DFT results

Crystal & Symmetry & Method & Mean Bader charge (V) [e] & Mean Bader charge (Mo) [e] & Mean Bader charge (Ge) [e] \\
\hline
Ge6 Mo1 V2 & #21 & DFT-r2SCAN & 0.96 & 0.38 & -0.38 \\